DFT results

formula, symmetry, method, volume [A^3/atom]
α-AlTi3C2, -, r2SCAN, 12.7
ordered CsAgI0.5Br1.5, Amm2, r2SCAN+rVV10, 34.7
RePt, Pmma, PBE, 15.1
Ir6TaGd, Fm-3m, PBE, 15.9